At the r2SCAN meta-GGA level, the (11-20) facet of rhombohedral Zr2Nb2CN3 (R3m, no. 160) (7.9 Å thin film) shows a computed bandgap of 0.00 eV.
At the MACE-MPA-0 (machine-learned potential) level, hexagonal SrCa5Se6 (P-62m, no. 189) shows an enthalpy of formation of -1.91 eV per atom.